Within HSE06 at r²SCAN's lattice, a substitutional Be impurity in diamond cubic Si (Fd-3m) (charge -1, C3v but nearly Td symmetry, local vibrational mode: the highest of 2, mainly a stretch of Si-Be, degenerate) is found to have a harmonic vibrational frequency (64-site supercell) of 585 cm^-1.